Simulation summary

| Formula | Space group | System | Functional | Remark | Result |
|---|---|---|---|---|---|
| SnTi2SiO8 | Cmm2 | - | r2SCAN+rVV10 | - | heat of formation -2.84 eV atom⁻¹ |
| TiSnS2Se2 | C2/m | +2% uniaxial strain along [010] | PBE+D3(BJ) | - | density of states N(E) averaged over approximately EF ± 0.2 eV 0.272 states/eV per atom; E_strain 2.332 meV atom⁻¹; uniaxial tensile stress (negative in compression) 1.756 GPa |
| ordered W0.5Mo0.5Si2 | C2/m | -1% biaxial strain in the (001) plane | DFT (PBEsol) | - | longest W–neighbour distance in the first coordination sphere 2.601 Å; out-of-plane strain ε⊥ for the (001) orientation 0.487 % |
| In3AlP2Bi2 | R3m | - | vdW-DF-cx | - | density of states N(E) averaged over approximately EF ± 0.2 eV 0.154 states/eV per atom |
| ScBN2 | R3m | - | DFT (PBE) | doubtful | hole effective mass (harmonic mean over directions) 3.055 m_e |
| Mg2Zn3O5 | R3m | - | MACE-MPA-0 (machine-learned potential) | without LO-TO splitting | ω_max(Γ) 573 cm⁻¹ |
| C2Si | P3m1 | - | DFT (PBE) | - | V/N 9.0 A^3/atom |
| VWMo2S8 | P3m1 | on the lattice of NbWMo2S8 | DFT (PBE) | - | density of states N(E) averaged over approximately EF ± 0.4 eV 0.141 states/eV per atom; near-EF spin polarization -29.34 %; highest spin moment of any atom 1.042 μ_B |
| Sr2TiMnO6 | Fm-3m | - | DFT (PBE) | - | magnetization M 0.30 μ_B/atom |
| IrRhCo2 | R-3m | +2.25% shear strain between [0001] and [1-100] | revTPSS | - | density of states N(E) averaged over approximately EF ± 0.2 eV 1.361 states/eV per atom; average band velocity magnitude at EF 3.587 10⁵ m/s; near-EF spin polarization -18.81 %; highest spin moment of any atom 1.712 μ_B |
| LiScTe2 | R-3m | - | DFT (PBEsol) | - | me* 0.46 m_e |
| Sn2PbSiO8 | P2 | - | SevenNet-0 (machine-learned potential) | - | V/N 11.6 A^3/atom |